First-principles data

r²SCAN gives monoclinic TiNaRb₃O₄ (P2₁/c) an electron effective mass for density of states calculations of 0.57 mₑ, an effective conduction band density of states (300 K) of 1.1e+19 cm⁻³, an energy of the next conduction band above the lowest one of 0.80 eV, a hole mass of 27 mₑ, a m_dh* of 23 mₑ and a valence band effective density of states N_v at room temperature of 2.7e+21 cm⁻³.

r²SCAN gives orthorhombic Zn₂Ir₃Ti (Cmmm) an elastic stiffness C44 of 134 GPa, an elastic stiffness C55 of 132 GPa and an elastic stiffness C66 of 76.6 GPa.

r2SCAN+rVV10 gives monoclinic C₁₈H₁₄ClF₃O₂ (P2₁) an enthalpy of formation of -0.30 eV per atom.

r²SCAN predicts that trigonal U₂ScK₃O₉ (P3̄m1) has a mean K Bader volume of 17.5 Å3, a mean Sc Bader volume of 8.6 Å3, a mean U Bader volume of 14.1 Å3 and a mean O Bader volume of 14.7 Å3.

r²SCAN gives orthorhombic Co₂SrSbN (Cmcm) a magnitude of the spin contribution to the cobalt magnetic moment in the presence of SOC of 1.33 Bohr magnetons.

r²SCAN gives L12 Rh₃Zr (Pm3̄m) a bulk modulus B_0 of 230 GPa.

r2SCAN+rVV10 shifted to the HSE06 gap predicts that monoclinic PaSBr₃ (C2/m) has a n (λ = 589 nm, E at 59° to c) of 2.40, an index of refraction along b at a wavelength of 589 nm of 2.46 and a principal refractive index at 589 nm (16° from a) of 2.88.

r²SCAN predicts that rhombohedral Zn₃Pd₄Sc (R3̄m) has a real part of the dielectric constant at a wavelength of 633 nm of -2.6 and an ε_2 at 633 nm of 15.

r2SCAN+rVV10 shifted to the HSE06 gap predicts that triclinic C₁₈H₂₂N₂O₁₀ (P1̄) has a n_∞ of 1.78, a clamped-ion dielectric permittivity ε(∞) of 3.16, an index of refraction n for 589 nm light of 1.84, a Δn (long-wavelength limit) of 0.487, an optical anisotropy Δn (589 nm) of 0.566 and a V_d of 15.

r²SCAN gives Mg6In8Ga (R-3) (remark: metallic, and in good metals electrons carry most of the heat) a B/G of 3.17, a longitudinal speed of sound of 3.40 km/s, a transverse acoustic velocity of 1.60 km/s, a Debye sound velocity v_D of 1.80 km/s, a Debye temp. of 185 K and a κ_L,min of 0.43 W/(m K).

r²SCAN predicts that monoclinic AlAg₅ (Cm) has a mean ε2 over 800–2500 nm (interband only, no Drude term) of 52.

r²SCAN gives orthorhombic Y₄SrBaO₈ (Pmc2₁) an electron effective mass of 0.78 mₑ.

r2SCAN+rVV10 gives BaSrAs6 (Cm) a real part of the dielectric constant at a wavelength of 633 nm of 15 and an ε_2 at 633 nm of 6.1.

r2SCAN+SOC gives monoclinic Ga₃Cu₃Te₄Se₂ (Cc) an energy separation of the spin-split valence bands of 5 meV, a spin-splitting coefficient α_VB of 0.46 eV Å, a SOC-induced conduction-band spin splitting of 0.00 meV and a spin-splitting coefficient α for conduction electrons of 0.25 eV Å.

r²SCAN predicts that ScAg4 (I4/mmm) has a real part of the dielectric constant at a wavelength of 633 nm of -3.8 and an ε_2 at 633 nm of 15.

r²SCAN gives orthorhombic Al₆Cu₅Pt (Immm) a 450 nm reflectance of 69 %, a 550 nm reflectance of 68 %, a 633 nm reflectance of 70 % and a 650 nm reflectance of 71 %.